According to PBE with spin-orbit coupling, by independent particles and with the shift to HSE06's gap, at long wavelengths, MgAg₂F₄ in I4/mmm, #139 (gap: HSE06, wavelength: 589, thickness: 500) has an independent-particle refractive index with SOC in the long-wavelength limit of 1.67 and an independent-particle birefringence in the long-wavelength limit including SOC of 0.025.
According to PBE with spin-orbit coupling, by independent particles and with the shift to HSE06's gap, at long wavelengths, Rb₂GeTeO₆ in R3, #146 (gap: HSE06, wavelength: 589, thickness: 500) has an independent-particle refractive index with SOC in the long-wavelength limit of 1.79 and an independent-particle birefringence in the long-wavelength limit including SOC of 0.035.
According to PBE with spin-orbit coupling, by independent particles and with the shift to HSE06's gap, at long wavelengths, Cu₂LiI₃ in Imm2, #44 (gap: HSE06, wavelength: 589, thickness: 500) has an independent-particle refractive index with SOC in the long-wavelength limit of 2.15 and an independent-particle birefringence in the long-wavelength limit including SOC of 0.023.